{"formula": "Si(100)-(2×1) with every dimer capped by one OH and one H, the OH groups aligned on one side of the row", "case": "Ga atom (in C2H6Ga; bonded to 2 C, and to 2 O of the surface) of the adsorbed product of the step O-H* + GaMe3 → O-GaMe2* + CH4, 0.85 nm⁻² coverage", "xc": "r2SCAN ΔSCF on r2SCAN+rVV10 geometries", "remark": "its lab check passed, but had no case like this; the surface is metastable, as it has a lower form; its calibration, in a metal, may not carry over; the product may have lower forms", "Ga 2p3/2 binding energy (referenced to the vacuum level of the adsorbate-free surface, calibrated to one measured line) [eV]": 1121.86}